DFT results

crystal	symmetry	system	functional	remark	result
ScHf4N6	C2/m, monoclinic	-	r²SCAN	-	B0 220 GPa
RaAg2GeS4	I-42m, tetragonal	neutral Ag vacancy defect (VAg)	r²SCAN+rVV10	-	net magnetic moment of the vacancy supercell relative to the pristine supercell 0.00 Bohr magnetons
FeSbTe	P21/c	-	r²SCAN+rVV10	-	average volume per atom 20.1 Å³/atom
Sr4Pt	Cmce, orthorhombic	-	r²SCAN	-	formation energy from the elements -0.47 eV per atom
Cr8Ru	I4/mmm	-	r²SCAN+rVV10	-	magnetic moment per atom 0.00 Bohr magnetons per atom
In2Ge2O7	Fd-3m	-	r²SCAN's harmonic phonons	-	zero-point renormalization of the band gap at fixed lattice parameters (r2SCAN phonons) -448 meV; ΔEg(300 K) at fixed lattice parameters with r2SCAN phonons -552 meV
Ca2InPN4	Pmn21	-	G0W0 with spin-orbit coupling	-	computed Eg 2.29 eV
Zn2TaN3(100) surface	Cmc21, orthorhombic	-	r²SCAN	-	ionization potential 5.75 eV
HfZr4N4(001) surface	I4/m, tetragonal	-	r²SCAN	-	adsorption energy of the undissociated H2 molecule with the r²SCAN meta-GGA -0.18 eV
LiNpSb2	P4/nmm	-	r²SCAN+rVV10	-	elongation of the equilibrium crystal shape 1; equilibrium crystal shape (ECS) flatness 1.03; average surface energy of the equilibrium crystal shape 0.94 J m⁻²; formation energy at a particle size of 5 nm -0.591 eV per atom; Wulff crystal sphericity 0.93; proportion of the equilibrium crystal habit covered by {001} faces 7 %
HfTa2N	P4/nmm, tetragonal	-	GGA-PBEsol	-	average volume per atom 14.8 Å³/atom
ordered InAs0.25P0.75	P-43m, cubic	-	HSE	-	computed Eg 1.08 eV
CsBiCl4	Cmc21, orthorhombic	-	r²SCAN+rVV10	-	formation energy from the elements -1.64 eV per atom
HfGaGe(010) surface	Cmcm, orthorhombic	-	r²SCAN	on (010), next to Hf	r2SCAN activation energy for dissociation of adsorbed H2 0.90 eV; r2SCAN activation energy for H2 dissociation from the gas phase 0.617 eV; ETS for H2 dissociation in r2SCAN 0.62 eV
Ag2ZnSnTe2Se2	C2, monoclinic	-	r²SCAN+rVV10	-	shear modulus of elasticity 14 GPa; E 39 GPa
CaHfSi2O7(001) surface	C2, monoclinic	-	the study of adsorption in HSE06 (starting from r²SCAN's structures)	-	energy of adsorption of CO from the Heyd–Scuseria–Ernzerhof (HSE06) functional -1.21 eV
ordered SrSe0.5S0.5	R-3m, rhombohedral	-	r²SCAN	-	computed Eg 2.72 eV
Ba4BiS2	Cmcm, orthorhombic	-	r²SCAN+rVV10	-	average volume per atom 38.9 Å³/atom
HfCoSi	Pnma	(112) surface	r²SCAN	-	surface energy 2.33 J m⁻²
Mn15Ni16Bi	Fm-3m	-	r²SCAN	-	magnetic moment per atom 2.26 Bohr magnetons per atom
NbVO5	Pnma, orthorhombic	-	r²SCAN	-	mass density 3.22 g cm⁻³; ΔE vs. competing phases -41 meV per atom; E_coh per atom 6.31 eV per atom
HoMoO4Br	C2/m	-	r²SCAN+rVV10	-	formation energy from the elements -2.67 eV per atom
Zr3TiMo8O32	C2	-	r²SCANh	-	magnetic moment per atom 0.00 Bohr magnetons per atom
Ba2Ag3In(001) surface	Cm, monoclinic	-	r²SCAN	-	surface energy 0.44 J m⁻²
MgHg2ZnTe4	I-42m	-	r²SCAN+rVV10	-	shear modulus of elasticity 15 GPa; E 41 GPa
BaAlBO4	Cm	-	r²SCAN	-	average volume per atom 13.6 Å³/atom
ScTi3N4	Cmmm, orthorhombic	-	r²SCAN	-	elongation of the equilibrium crystal shape 1; equilibrium crystal shape (ECS) flatness 1; average surface energy of the equilibrium crystal shape 1.45 J m⁻²; formation energy at a particle size of 5 nm -1.867 eV per atom; Wulff crystal sphericity 0.81
LiSn3Te4	I4/mmm, tetragonal	-	r²SCAN+rVV10	-	elongation of the equilibrium crystal shape 1.03; equilibrium crystal shape (ECS) flatness 1; average surface energy of the equilibrium crystal shape 0.33 J m⁻²; formation energy at a particle size of 5 nm -0.343 eV per atom; Wulff crystal sphericity 0.89
Ag7Cd16InGa8S32(010) surface	Cm, monoclinic	-	r²SCAN	perhaps lowered by a distortion	surface energy 0.60 J m⁻²
Rb2HgGeTe4	I-42m, tetragonal	-	HSE	-	computed minimum direct energy gap 1.33 eV; computed SOC-corrected band gap 0.81 eV
Zr2TaB6	P6/mmm, hexagonal	-	r²SCAN	-	shear modulus of elasticity 230 GPa; E 536 GPa
Sc9Al3O2	P-3m1, trigonal	-	r²SCAN+rVV10	-	mass density 3.38 g cm⁻³; ΔE vs. competing phases 18 meV per atom; E_coh per atom 5.12 eV per atom; density of states at the Fermi level 0.62 per eV per atom